Computed values

wurtzite AlN (P63mc), (Ge_Al–N_i) defect complex, charge +1, spin 1/2, about Cs symmetry, nucleus: Al with 5 N at 1.91 to 2.22 Å, 3.22 Å from the atom with the most spin by r2SCAN on HSE06 geometries (remark: the isotropic part lacks core polarization) -> isotropic hyperfine parameter a for ²⁷Al -6.02 MHz, b(²⁷Al) = (A∥ − A_iso)/2 0.25 MHz
α-Al2O3 (R-3c), (N_O–Zr_Al) defect complex, charge -1, spin 1/2, about C1 symmetry, nucleus: Al with 6 O at 1.84 to 2.00 Å, 3.47 Å from the atom with the most spin by DD-PBE0 on HSE06 geometries (remark: the isotropic part lacks core polarization) -> isotropic hyperfine parameter a for ²⁷Al 24.3 MHz, b(²⁷Al) = (A∥ − A_iso)/2 1.36 MHz